## Mg2In2IBr3Cl2 [Fmmm]
r2SCAN results
remark: doubtful: the cell and its end members may not have kept one structure
energy of mixing ΔE$_{mix}$ (reference states: MgInBr$_2$Cl and MgInI$_2$Cl, both in space group P4/mmm): 7.420 meV per atom

## MgInIBrCl [Pmmm, orthorhombic]
BEEF-vdW results
remark: doubtful: the cell and its end members may not have kept one structure
energy of mixing ΔE$_{mix}$ (reference states: MgInBr$_2$Cl and MgInI$_2$Cl, both in space group P4/mmm): 4.054 meV per atom

## Mg$_2$In$_2$I$_3$BrCl$_2$ [Fmmm, orthorhombic]
TPSSh results
remark: doubtful: the cell and its end members may not have kept one structure
energy of mixing ΔE$_{mix}$ (reference states: MgInBr$_2$Cl and MgInI$_2$Cl, both in space group P4/mmm): 5.578 meV per atom